Task: estimate the r2SCAN meta-GGA result for Sc6Fe2Tl (Immm).
Answer: compression modulus 67 GPa

Q: What does r²SCAN+rVV10 give for CeAg3Te3 (R-3)?
A: The compression modulus is 42 GPa.

Q: What does r2SCAN meta-GGA give for HfZr$_{2}$O$_{6}$ (Pnnm)?
A: The compression modulus is 217 GPa.

Task: estimate the r2SCAN meta-GGA result for FeGa (P4/mmm).
Answer: compression modulus 142 GPa